AuCu3-type PuAl₃ by r2SCAN+SOC (remark: not the ground state; doubtful) -> net magnetic moment μ 1.27 μ_B/atom
Mn₄FePtNi₄ in #83 by HISS (remark: doubtful: it relaxed to a cell whose proportions differ from the given one's by over 8%) -> net magnetic moment μ 2.46 μ_B/atom